Simulation summary

DFT-PBE run on NbW₂MoSe₈ (Pmm2), point defect Mo_W[0] (site 1 of 2), relative to the pure elements, supercell of 24 atoms (remark: doubtful: it includes the strain energy of another functional's geometry) finished: formation energy = -0.40 eV
HSE06@PBE run on Si₅C₃Ge₂ (C2) finished: computed electronic band gap = 1.14 eV